Simulation summary

Mg3MnO4 (space group Cmmm) by PBEsol+SOC -> largest spin moment on one atom 4.366 μB, largest orbital moment on one atom, in size 0.001 μB
Co5Pd2Ni (space group R3m) by EAM (force field) -> lowest optical phonon at the zone centre (negative if imaginary) 43.06 cm⁻¹
Rb2CdGeSe4 (space group I-4) by evGW0@r²SCAN -> theoretical smallest direct gap 3.203 eV, median energy of the optical transitions 6.944 eV
Sc8Au6InGa (space group C2/m) by PBEsol -> volume 19.2 Å³/atom
SnGeSeTe (space group Pmmm), at 2 GPa by PBEsol -> reflectance at 589 nm 73.13 %, refractive index at 589 nm 3.625, extinction coefficient at 589 nm 5.707, refractive index at 193 nm 1.452, extinction coefficient at 193 nm 1.929
NaAuCl4 (space group C2/c) by MACE-MPA-0 (machine-learned potential) -> formation energy -0.96 eV/atom
C4H8N10O8 (space group P-1) by DD-PBE0 -> theoretical smallest direct gap 5.319 eV
Cs3FeO4 (space group I4/mmm) by PBEsol+SOC -> largest spin moment on one atom 2.887 μB, largest orbital moment on one atom, in size 0.003 μB
C6Cl4Te6Ru2 (space group C2/m), at 2 GPa by rVV10 (remark: doubtful) -> mean electron effective mass 0.68 m_e
Pb2ZrSnO6 (space group Pmm2) by HSE06 -> longest distance from Sn to its first shell of neighbours 2.107 Å
La2PtAu (space group Pmc21) by r²SCAN -> density of states within about 0.2 eV of the Fermi level 0.787 states/eV per atom
rutile WO2, at 3 GPa by r²SCAN -> lattice constant a 4.965 Å, lattice constant c 2.676 Å, density 10.87 g/cm³, mean distance to the nearest neighbour 1.963 Å, shortest distance from O to its first shell of neighbours 1.963 Å, longest distance from O to its first shell of neighbours 2.046 Å; vs experiment: WO2 (monoclinic, P21/c) at ambient pressure: density 10.8 g/cm³ (298 K)
MnZnCr3AlSe8 (space group R3m) by r²SCAN -> net magnetic moment 1.00 μB/atom
Ni4AgSn2Sb (space group I4/mmm), on the lattice of Ni4InSn2Sb by PBEsol+DMFT -> largest lasting moment of a d shell in the paramagnet 0.077 μB, largest instantaneous moment of a d shell 0.950 μB, mass enhancement of the quasiparticles 1.267
CoRu5Sn6 (space group C2/m) by HISS -> theoretical band gap 0.00 eV
CsRbCa2Bi2 (space group P4mm) by PET-MAD-S 1.6 (machine-learned potential) -> volume 44.2 Å³/atom